Li2MgPt4Zn (space group P4/mmm) by DFT-r2SCAN => V/N 13.7 Å³ per atom
GeH$_2$·NH$_3$·H$_2$O (space group P2$_1$, #4) by r2SCAN+rVV10 => V/N 9.6 Å³ per atom